Computed values

Calculations on Au substituting for Co (site 2 of 2) in Co₄NiSi₁₀ (space group P-1, triclinic) (substitution level 1/8) with SevenNet-0 (machine-learned potential) yield a substitution energy of 1.9 eV.

With DFT-PBEsol, we obtain for Br substituting for S (site 3 of 3) in Pb₃S₂Se (space group P-1, triclinic) (substitution level 1/12) (remark: doubtful) a substitution energy of -0.3 eV.

With DFT-PBEsol, we obtain for As substituting for S (site 2 of 3) in Cd₆S₅Se (space group P-3m1, trigonal) (substitution level 1/15) a substitution energy of 2.0 eV.

With DFT-PBEsol, we obtain for Al substituting for Si (site 1 of 2) in GeSi₅N₈ (space group I-4, tetragonal) (substitution level 1/10) a substitution energy of 1.2 eV.

Calculations on Sn substituting for Al in calcite-type aluminium orthoborate (space group R-3c, rhombohedral) (substitution level 1/8) with DFT-PBE yield a substitution energy of 5.8 eV.

With DFT-PBEsol, we obtain for Ge substituting for In (next to 4 P) in In₂Ga₂P₃As (space group R3m, rhombohedral) (substitution level 1/8) (remark: doubtful) a substitution energy of 0.8 eV.

Calculations on C substituting for N in Zr₃N₄ (trizirconium tetranitride) (space group I4₁/amd, tetragonal) (substitution level 1/16) with AM05 (remark: doubtful: it includes the strain energy of another functional's geometry) yield a substitution energy of 4.3 eV.

Calculations on Cd substituting for Li in Li₂CuP (space group P6₃/mmc, hexagonal) (substitution level 1/16) with DFT-PBE yield a substitution energy of 2.0 eV.

With DFT-PBEsol, we obtain for Co substituting for Fe in FePd (iron palladium) (space group R-3m, rhombohedral) (substitution level 1/16) a substitution energy of 0.0 eV.

With rSCAN, we obtain for Hg substituting for In (site 1 of 2) in In₂Ga₂Se₃Te (space group P3m1, trigonal) (substitution level 1/8) (remark: doubtful: it includes the strain energy of another functional's geometry) a substitution energy of 1.4 eV.

Calculations on As substituting for C (next to 1 Si and 3 Ta) in TaSiC₂ (space group P3m1, trigonal) (substitution level 1/16) with MACE-MPA-0 (machine-learned potential) yield a substitution energy of 1.2 eV.

With DFT-PBE, we obtain for As substituting for Ge in Ta₂W₂GeSi₇ (space group Cm, monoclinic) (substitution level 1/4) (remark: doubtful: it includes the strain energy of another functional's geometry) a substitution energy of -0.2 eV.

With PBE+D3(BJ), we obtain for Ge substituting for Ga (site 2 of 2) in InGa₂Al₃P₆ (space group Pm, monoclinic) (substitution level 1/4) (remark: doubtful: it includes the strain energy of another functional's geometry) a substitution energy of 1.5 eV.

With rVV10, we obtain for Hf substituting for Nb in VTaNbC₃ (space group P3m1, trigonal) (substitution level 1/4) (remark: doubtful: it includes the strain energy of another functional's geometry) a substitution energy of -1.1 eV.

With DFT-r2SCAN, we obtain for As substituting for Si (site 1 of 5) in Si₅C (space group C2/m, monoclinic) (substitution level 1/20) (remark: doubtful: it includes the strain energy of another functional's geometry) a substitution energy of 0.1 eV.

With rSCAN, we obtain for Cl substituting for C (next to 1 Nb and 5 Ta) in Ta₃NbC₄ (space group Cmmm, orthorhombic) (substitution level 1/16) (remark: doubtful: it includes the strain energy of another functional's geometry) a substitution energy of 3.0 eV.